DFT results

According to HSE06 hybrid DFT, N on O's site with added H near the interface of amorphous Al2O3 on bixbyite In2O3(001) (7.2 Å into the bixbyite In2O3 from interface 1) (remark: one site in one model; not checked against measurements) has a binding energy (positive if bound) relative to interstitial H 7.3 Å into the bixbyite In2O3 (Fermi level at mid-gap of bixbyite In2O3) of -0.03 eV and a binding energy (positive if bound) relative to interstitial H 7.3 Å into the bixbyite In2O3 (Fermi level at the CBM of bixbyite In2O3) of 1.12 eV.